Computed values

| formula | system | method | interatomic distance of the closest molecule–surface molybdenum–molybdenum pair [Å] | height of the precursor's Mo relative to the undisturbed layer's topmost non-H atom [Å] | net Bader charge on the adsorbed molecule [e] |
|---|---|---|---|---|---|
| bare Mo(110) | bis(ethylbenzene)molybdenum adsorbed on a full inhibitor layer of bis(dimethylamino)dimethylsilane (bound by SiMe2(NMe2)2 → SiC6H17N2* + ½ H2; 2.0 per nm²), less one molecule per cell,, 1.54 nm² cell | r2SCAN+rVV10 | 2.39 | -2.8 | -0.47 |